formula & space group & case & method & result & expt. \\
\hline
BaMg5As4 & P-3m1 & - & r2SCAN+rVV10 & bulk modulus 55 GPa & - \\
CdMg$_{3}$O$_{4}$ & Cmmm & - & HSE & volume 10.3 Å³ per atom & - \\
hexagonal GaTe & - & - & AMSET without the carriers' screening of phonons (r2SCAN's bands fitted to HSE06's, with spin-orbit coupling) & mobility of electrons at 600 K by AMSET 154 cm²/(V s); peak power factor with electrons at 600 K by AMSET 28.5 μW/(cm K²); Seebeck coefficient with 10¹⁹ electrons per cm³ at 600 K by AMSET -320 μV/K; peak figure of merit with electrons at 600 K for an assumed lattice 1.00; mobility of electrons at 600 K by AMSET along the second-best axis 156 cm²/(V s); rate at which polar phonons scatter electrons in the pure crystal at 600 K 38.9 per ps & - \\
Sc3Rh4Zn & R-3m & - & r²SCAN & shear modulus 65 GPa; Young's modulus 172 GPa & - \\
CaSb2Te4 & R-3m & - & HSE & computed least direct gap 1.05 eV & - \\
Nd$_{2}$KS$_{3}$ & P6$_{3}$/mmc & (0001) surface plane & r²SCAN & surface energy 0.53 J/m² & - \\
GaHg$_{2}$CuS$_{4}$ & I-42m & temperature: 300 & r²SCAN & lattice thermal conductivity in its best direction at 300 K by the Boltzmann equation in r2SCAN 1.36 W/(m K); mean lattice thermal conductivity with one isotope of each element at 300 K by the Boltzmann equation in r2SCAN 1.16 W/(m K); share of the heat-carrying phonons' scattering that is by four-phonon collisions at 300 K by the Boltzmann equation in r2SCAN 33.1 %; free path beyond which half of the heat is carried at 300 K by the Boltzmann equation in r2SCAN 6.5 nm; lattice thermal conductivity along a at 300 K by the Boltzmann equation in r2SCAN 1.36 W/(m K); lattice thermal conductivity along b at 300 K by the Boltzmann equation in r2SCAN 1.36 W/(m K) & - \\
SnBi$_{4}$Te$_{7}$ & P-3m1 & - & r2SCAN+rVV10 & bulk modulus 32 GPa & - \\
Al$_{2}$Te$_{5}$ & C2/m & - & r2SCAN with independent particles and HSE06's gap & spread of the onset of absorption between polarisations 0.08 eV; electronic permittivity by independent particles 11.54; limiting solar efficiency of a film 500 nm thick 18.0 %; absorption coefficient at 589 nm 17.86 per μm & - \\
Ni$_{3}$Zn$_{3}$Sb$_{4}$O$_{16}$ & P2$_{1}$/c & - & r2SCAN+U & bulk modulus 119 GPa & - \\
wurtzite CdSe & P6$_{3}$mc & - & DD-RSH-CAM with spin-orbit coupling & computed band gap 1.97 eV & band gap 1.8 eV (hexagonal) \\
BeZn$_{3}$S$_{4}$ & I-42m & - & HSE & net moment 0.00 μB per atom & - \\